First-principles data

crystal	symmetry	system	method	calculated E<sub>g</sub> [eV]
Sc2Al3SiGe	P-1	P-1 order with 0% unlike pairs	PBEsol	0.00
AgCuBi	I4/mmm	constrained to the AgCuSn lattice	SCAN	0.00
C<sub>4</sub>H<sub>12</sub>F<sub>4</sub>O<sub>2</sub>S<sub>2</sub>Sn<sub>2</sub>	P-1	at p = 4.5 GPa	PBEsol0	5.57
Mg<sub>2</sub>Pt<sub>10</sub>As<sub>3</sub>P	C2	constrained to the Mg<sub>2</sub>Ni<sub>10</sub>As<sub>3</sub>P lattice	HSEsol	0.00
Hf<sub>7</sub>AlN<sub>2</sub>	Fm-3m	-	PBEsol	0.00
AgInSb	I4mm	-	HSE03	0.00
K<sub>2</sub>MgZrSe<sub>3</sub>S	Pm	-	r2SCAN	1.28
Zr<sub>4</sub>Ir<sub>4</sub>Si<sub>3</sub>Ge	Pm	-	rev-vdW-DF2	0.00
Cu<sub>2</sub>In<sub>2</sub>Te<sub>3</sub>S	C2	-	GW (G0W0 from HSE06)	0.98
MgLu2SiSe6	R-3	-	r2SCAN	1.04
Ga<sub>5</sub>Al<sub>3</sub>Te<sub>3</sub>Se<sub>5</sub>	P3m1	-	HSE06+D3(BJ)	1.25
Si<sub>2</sub>CO<sub>6</sub>	C2	under biaxial strain of +1% in the (001) plane	PBEsol	6.08
K2NiCl5	I4mm	-	PBEsol+DMFT	0.34
Pb<sub>5</sub>SnSe<sub>6</sub>	P-3m1	under uniaxial strain of +1% in the [0001] direction	HSE06	0.53
Pb<sub>3</sub>CdSeTe<sub>3</sub>	Cm	at p = 4 GPa	TASK	0.96
IF<sub>5</sub>	Cmc2<sub>1</sub>	at p = 3 GPa	evGW0@PBEsol	8.37